Calculated properties

LAK on r2SCAN geometries run on amorphous In-Ga-Zn-O (In:Ga:Zn = 4:2:3), O atom (bonded to 4 In at 2.11 to 2.42 Å), sample 6, generated by quenching, no defect introduced (remark: such values missed their lab check; a learned potential made the glass) finished: quadrupole coupling C_Q of ¹⁷O = -2.54 MHz
r2SCAN with semicore states run on amorphous In-Ga-Zn oxide (In:Ga:Zn = 5:1:6), O atom (bonded to 4 In at 2.11 to 2.32 Å), defect-free, quenched sample 1 (remark: such values missed their lab check; a learned potential made the glass) finished: quadrupole coupling C_Q of ¹⁷O = -2.49 MHz
HSE06 on r2SCAN geometries run on amorphous InGaZnO4 of low density (5.24 g/cm³), O atom (bonded to 1 In, 2 Ga and 1 Zn at 1.85 to 2.39 Å), defect-free, quenched sample 2 (remark: such values missed their lab check; a learned potential made the glass; the sign means little, as η is near 1) finished: quadrupole coupling C_Q of ¹⁷O = 4.34 MHz
DFT (r2SCAN) run on amorphous form of Ga2O3, O atom (bonded to 3 Ga; 2.50 Å from the defect) at an O vacancy holding two H (charge +2; as one H on metal and a hydroxyl; the missing O was bonded to 4 Ga; nearest metals Ga at 1.8 Å, Ga at 2.1 Å, Ga at 2.2 Å, Ga at 2.4 Å and Ga at 3.3 Å) (remark: such values missed their lab check; a learned potential made the glass) finished: quadrupole coupling C_Q of ¹⁷O = -4.80 MHz, field-gradient asymmetry η = 0.85
r2SCAN with semicore states run on amorphous In-Ga-Zn-O (In:Ga:Zn = 1:2:1), O atom (bonded to 3 Ga at 1.86 to 2.03 Å), sample 3, generated by quenching, no defect introduced (remark: such values missed their lab check; a learned potential made the glass) finished: quadrupole coupling C_Q of ¹⁷O = 5.74 MHz
LAK on r2SCAN geometries run on a-InZnO (In:Zn = 1:1), O atom (neighbours Zn at 1.93 Å (which has 4 O), Zn at 1.97 Å (3 O), In at 2.21 Å (5 O), In at 2.49 Å (5 O); 2.77 Å from the defect) at an O vacancy holding one H (charge -1; as H on metal; the missing O was bonded to 2 In and 1 Zn; nearest metals In at 1.6 Å, In at 1.8 Å, Zn at 2.3 Å, In at 3.2 Å and In at 3.3 Å) (remark: such values missed their lab check; a learned potential made the glass; the structure isn't a minimum in HSE06; it may ionize in a larger cell; metals trap two of the electrons, and in HSE06 such forms are almost never as stable as charge +1) finished: quadrupole coupling C_Q of ¹⁷O = 2.56 MHz, field-gradient asymmetry η = 0.22
HSE06 on r2SCAN geometries run on a-InZnO (In:Zn = 1:2), O atom (bonded to 1 In and 2 Zn at 1.88 to 2.12 Å), sample 2, generated by quenching, no defect introduced (remark: such values missed their lab check; a learned potential made the glass) finished: quadrupole coupling C_Q of ¹⁷O = 3.90 MHz
DFT (r2SCAN) run on amorphous In-Ga-Zn-O (In:Ga:Zn = 5:1:3), O atom (bonded to 3 In and 1 Zn at 1.96 to 2.28 Å), sample 1, generated by quenching, no defect introduced (remark: such values missed their lab check; a learned potential made the glass) finished: quadrupole coupling C_Q of ¹⁷O = -2.10 MHz, field-gradient asymmetry η = 0.81
HSE06 on r2SCAN geometries run on a-InGaO (In:Ga = 1:1), O atom (bonded to 3 In and 1 Ga; 2.75 Å from the defect) at interstitial H (charge -1; as H on metal; nearest metals Ga at 1.7 Å, Ga at 2.2 Å, In at 2.3 Å, In at 2.9 Å and Ga at 3.1 Å) (remark: such values missed their lab check; a learned potential made the glass; usually not the lowest form at this charge; includes a lasting rearrangement of the glass) finished: quadrupole coupling C_Q of ¹⁷O = -2.81 MHz
HSE06 on r2SCAN geometries run on a-InZnO (In:Zn = 1:3), O atom (bonded to 1 In and 4 Zn at 2.04 to 2.45 Å), sample 2, generated by quenching, no defect introduced (remark: such values missed their lab check; a learned potential made the glass) finished: quadrupole coupling C_Q of ¹⁷O = -3.24 MHz
DFT (r2SCAN) run on amorphous In-Ga-Zn oxide (In:Ga:Zn = 1:3:2), O atom (bonded to 3 Ga; 2.46 Å from the defect) at interstitial H (charge +1; as a hydroxyl; nearest metals Ga at 2.4 Å, Zn at 2.5 Å, Ga at 2.9 Å, In at 3.0 Å and In at 3.0 Å) (remark: such values missed their lab check; a learned potential made the glass) finished: quadrupole coupling C_Q of ¹⁷O = 4.65 MHz, field-gradient asymmetry η = 0.52
HSE06 on r2SCAN geometries run on amorphous In-Ga-Zn-O (In:Ga:Zn = 2:1:1), O atom (bonded to 3 In and 1 Zn; 2.82 Å from the defect) at an O vacancy holding two H (charge 0; as two H on metals; the missing O was bonded to 1 In, 1 Ga and 2 Zn; nearest metals In at 1.9 Å, Ga at 2.0 Å, Zn at 2.1 Å, Zn at 2.2 Å and Zn at 3.6 Å) (remark: such values missed their lab check; a learned potential made the glass) finished: quadrupole coupling C_Q of ¹⁷O = -2.13 MHz